Task: estimate the PBEsol ΔSCF on r²SCAN+rVV10 geometries result for a Cl atom (in Cl2HMoO; bonded to Mo; one of 2 alike) of reacted MoO2Cl2 (split into Cl2HMoO (with H from the slab, on Ge) and O (on Si)) on H-terminated Si0.5Ge0.5(100)-(2×1) (one H per dimer atom) (coverage = 0.82/nm2) (remark: not checked against measurements; one random arrangement of the alloy; other products may be lower; less sure, as electrons probably drifted into a level that the hole pulls down).
Answer: Cl 2p3/2 binding energy shift relative to Cl bonded to Mo in gas-phase MoO2Cl2 -2.73 eV